Calculated properties

compound  system  method  remark  result
Al(CH3CH(CH2)CH3)3F adsorbed on Al-terminated γ-TiAl(110)  -  rev-vdW-DF2  this method missed its lab check  E_f (vs. Al(s), CH4(g), HF(g), H2(g)) 4.61 eV
V_O defect in the interface region of a-SiO2 on a-InGaZnO4, interface model 2  3.2 Å from interface 1 in a-InGaZnO4, coordinated by 2 Ga and 1 Zn, EF at the a-InGaZnO4 VBM, chemical potential referenced to O2 molecules  r²SCAN  one site in one model; not converged with the cell's size; not checked against measurements  defect formation energy in charge state +1 3.12 eV; defect formation energy in charge state 0 4.23 eV
interstitial F in amorphous In-Ga-Zn oxide (In:Ga:Zn = 2:1:1)  at a site where it rests at charge -1 as a fluoride ion, with F bonded to In at 2.15 Å, Zn at 2.19 Å, Ga at 2.28 Å, In at 2.61 Å, Fermi level at the conduction band minimum, against ½F2  r²SCAN  a learned potential made the glass; not checked against measurements; one site in one model  formation energy in charge state -1 -3.11 eV
F on O's site in amorphous In-Ga-Zn oxide (In:Ga:Zn = 2:1:2)  at an O site originally bonded to Zn at 2.00 Å, Zn at 2.10 Å, In at 2.15 Å, In at 2.18 Å, Fermi level at the conduction band minimum, against ½F2 and ½O2  HSE06  a learned potential made the glass; not checked against measurements; one site in one model  formation energy in charge state +1 -1.18 eV
SiHOC(CF3)(CHC(CF3)(O)) on the (111) surface of iridium  -  rev-vdW-DF2  this method missed its lab check  ΔEf (references: H2O(g), CH4(g), SiH4(g), HF(g), H2(g)) 6.14 eV
adsorbed cyclo-CCHCHCHCH on the (10-11) surface of ruthenium  -  r2SCAN+rVV10//rev-vdW-DF2  the same calculation in rev-vdW-DF2 missed its lab check  ΔEf [CH4(g)/H2(g) reference] 4.46 eV
water interstitial (H2O or 2 OH) in amorphous In-Ga-Zn oxide of atomic ratio In:Ga:Zn = 1:4:1  at a site beside a void where it rests at charge 0 as two hydroxyls, with O bonded to Ga at 1.90 Å, Zn at 2.08 Å, In at 2.38 Å, and O bonded to Zn at 1.96 Å, Zn at 2.11 Å, In at 2.28 Å, Fermi level at the conduction band minimum, against water vapour  r²SCAN  a learned potential made the glass; not checked against measurements, and a related check on crystals missed; without dispersion; one site in one model; includes a lasting rearrangement of the glass  formation energy in charge state 0 -0.86 eV
O interstitial in amorphous In-Ga-Zn-O (In:Ga:Zn = 2:1:3)  at a site where it rests at charge 0 as a peroxide ion, with O bonded to Zn at 1.95 Å, Zn at 1.97 Å, Zn at 2.43 Å, and O bonded to Zn at 1.95 Å, In at 2.22 Å, Fermi level at the conduction band minimum, against ½O2  HSE06  a learned potential made the glass; not checked against measurements, and a related check on crystals missed; a single hole may be bound too weakly; one site in one model; a lower form of another sort isn't counted  formation energy in charge state -1 0.88 eV